First-principles data

KRhTe2 in P-3m1; rev-vdW-DF2; lowest optical phonon at the zone centre (negative if imaginary) 95.22 cm⁻¹
Pd₂AuIn₃ intermetallic in P-3m1, No. 164; SevenNet-0 (machine-learned potential); bulk modulus 105 GPa